First-principles data

compound & system & theory & remark & ML thickness (top atom of uncoated substrate to top atom of film, leaving out H) [Å] \\
\hline
bare wurtzite ZnO(101̄0) & ordered monolayer of the phosphonic acid C6H2F5O3P (R-PO(OH)2 → RPO3H* + H*, R = pentafluorophenyl, H* on a surface anion), areal density 2.98 nm⁻², 1-molecule supercell & rev-vdW-DF2 & this kind of calculation missed its lab check & 8.0 \\
bare monoclinic ZrO₂(1̄11) substrate & ordered monolayer of the carboxylic acid C13H10O2 (R-COOH → RCOO* + H*, R = biphenyl-4-yl, H* on a surface anion), areal density 4.51 nm⁻², 2-molecule supercell & rev-vdW-DF2 & this kind of calculation missed its lab check & 10.2 \\
bare Au(111) surface & ordered monolayer of the alkyne C14H26 (R-C≡CH → RCC* + ½ H2, R = dodecyl), areal density 4.58 nm⁻², 1-molecule supercell & rev-vdW-DF2 & this kind of calculation missed its lab check; without the herringbone reconstruction & 14.2 \\
bare rutile TiO₂(110) & ordered monolayer of the carboxylic acid C13H23F3O2 (R-COOH → RCOO* + H*, R = 12,12,12-trifluorododecyl, H* on a surface anion), areal density 3.92 nm⁻², 3-molecule supercell & rev-vdW-DF2 & this kind of calculation missed its lab check; sensitive to the slab's thickness; not every molecule is bonded to the surface; protons moved, so the layer isn't quite the equation's product & 14.6 \\
bare Al(111) surface & ordered monolayer of the phosphonic acid C11H25O3P (R-PO(OH)2 → RPO3H* + ½ H2, R = undecyl), areal density 3.63 nm⁻², 1-molecule supercell & rev-vdW-DF2 & this kind of calculation missed its lab check & 12.7 \\
uncoated MgO(100) substrate & ordered monolayer of the phosphonic acid C4H11O3P (R-PO(OH)2 → RPO3H* + H*, R = butyl, H* on a surface anion), areal density 4.55 nm⁻², 2-molecule supercell & rev-vdW-DF2 & this kind of calculation missed its lab check; protons moved, so the layer isn't quite the equation's product; the molecules pull a cation off the surface, and may etch it & 7.4 \\
bare Ti(0001) surface & ordered monolayer of the phosphonic acid C12H27O3P (R-PO(OH)2 → RPO3H* + ½ H2, R = dodecyl), areal density 4.49 nm⁻², 1-molecule supercell & rev-vdW-DF2 & this kind of calculation missed its lab check; r2SCAN+rVV10's magnetism here may be an artefact; without spin, though the layer may be magnetic & 15.4 \\
uncoated RuAl(110) substrate & ordered monolayer of the thiol C11H22S (R-SH → RS* + ½ H2, R = undec-10-enyl), areal density 5.32 nm⁻², 2-molecule supercell & rev-vdW-DF2 & this kind of calculation missed its lab check; r2SCAN+rVV10's magnetism here may be an artefact & 14.7 \\
uncoated AlN(101̄0) substrate & ordered monolayer of the amine C8H19N (R-NH2 → RNH2*, R = octyl), areal density 3.24 nm⁻², 1-molecule supercell & rev-vdW-DF2 & this kind of calculation missed its lab check; protons moved, so the layer isn't quite the equation's product & 7.7 \\